With GFN1-xTB (tight binding), we obtain for SnCSi10 (Pm) a SnSi5–CSi5 mixing energy (P3m1 endmembers as reference) of -37.07 meV atom⁻¹.